Computed values

With HSE06, we obtain for Ni2MnFe in C2 (remark: doubtful: it includes the strain energy of another functional's geometry) a mixing energy relative to NiFe and NiMn in the P2/m structure of -0.926 meV/atom.